First-principles data

| compound | symmetry | system | method | remark | result |
|---|---|---|---|---|---|
| VPt | P4/mmm | (110) surface, 13.2 Å film | WC | - | density of states within about 0.2 eV of the Fermi energy 1.000 states/eV per atom |
| Ni3Co3PdMn | Pm, No. 6 | - | OFR2 | - | magnetic moment per atom 1.4 Bohr magnetons per atom |
| ScPtPdIn | F-43m | - | HSE06 | - | density of states within about 0.2 eV of the Fermi energy 0.377 states/eV per atom; avg. Fermi velocity v_F 8.409 10⁵ m/s |
| HgAu2SiSTe2Se | Cm, No. 8 | - | PBEsol | - | avg. distance from Se to its 4 NNs 2.625 Å; avg. distance from Te to its 4 NNs 2.702 Å |
| MgRb3H5 | I4/mcm, No. 140 | Ga(Mg), 1/4 substitution | PBEsol | - | substitution energy 1.3 eV |
| ordered Ga0.6Al0.4P | Imm2, No. 44 | (100) facet, film thickness 7.7 Å | HSEsol | doubtful: it includes the strain energy of another functional's geometry | surface energy 1.0 J m-2 |
| Bi2Zn2Ba | I4/mmm, No. 139 | - | HSE06 | - | density of states within about 0.2 eV of the Fermi energy 0.222 states/eV per atom |
| W4Sn2TeS7Se4 | P1 | far pair | rVV10 | doubtful: the reference from which the result counts may be unsound | pair interaction energy E_int (negative values indicate attraction) 0.214 eV |
| LaTi2B2 | Fmmm | - | PBEsol | - | density of states within about 0.4 eV of the Fermi energy 0.798 states/eV per atom |
| Cd3Zn2S3Te2 | I-4m2 | - | PBEsol | - | hole conductivity effective mass (directional harmonic mean) 0.210 m0; G_H 19.56 GPa; Hill Young's modulus E_H 52.58 GPa; C11 89.58 GPa; C12 31.20 GPa |
| WPd3Cu2 | P4/mmm | Ag substituting for Cu, 1 in 8 | HSE06 | - | density of states within about 0.4 eV of the Fermi energy 0.427 states/eV per atom |
| InSb-IV | Cmcm | V substituting for In (site 2 of 2), 1 in 12 | PBEsol | doubtful | substitution energy 1.2 eV |